First-principles data

CaMg5Se6 (C2/m) | hybrid DFT (HSE06) | lattice parameter a 6.797 Å | unit-cell edge length b 11.78 Å | unit-cell parameter c 6.794 Å | theoretical density 4.114 g cm⁻³ | mean nearest-neighbour distance 2.707 Å | β (conventional cell) 109.5 deg
Al3PAsSb (C222, #21), substitutional nitrogen impurity at the arsenic site, N doping level: 8.33% | hybrid DFT (HSE06) | lattice parameter a 5.738 Å | unit-cell edge length b 17.20 Å | unit-cell parameter c 5.721 Å | average distance from the dopant site to its 4 nearest neighbors 2.024 Å | relative change in volume per atom -2.112 %
Sr6Ga9Al14Zn (C222) | DFT (r2SCAN) | lattice parameter a 6.228 Å | unit-cell edge length b 18.68 Å | unit-cell parameter c 11.03 Å
SrPt2Cd4 (P42/mnm), Pd substituting for Pt, 1 in 8 | DFT (r2SCAN) (remark: doubtful: the k-mesh, or the interpolation on it, may be too coarse) | lattice parameter a 8.323 Å | unit-cell parameter c 4.440 Å